DFT results

Crystal, Case, Method, Lowest In–OH Wiberg bond index, Maximum In–OH Wiberg bond index, Lowest Wiberg index between indium and an aqua ligand, Greatest In–O_w Wiberg index among the water ligands
[In(OH)₃(H₂O)₃] species in an aqueous medium, "octahedral structure, 2S + 1 = 1", ωB97M-V/SMD//B3LYP-D4 with no outer waters, 0.52, 0.54, 0.20, 0.22